Simulation summary

- SiO2 on 4H-SiC(1-100), Si atom (bonded to 3 O at 1.62 to 1.67 Å and 1 Si at 2.48 Å; 1.4 Å from the defect's centre; 4.4 Å into the amorphous SiO2 from the interface) at an O vacancy (charge 0; 5.4 Å into the amorphous SiO2 from the interface) in a stack: HSE06 ΔSCF (remark: atoms' shifts narrowly missed their lab check; one small model of the interface; the frozen core made Si's shifts 12% too large in test molecules) core-level Si 2p binding-energy shift (relative to the same atom without the defect) -0.64 eV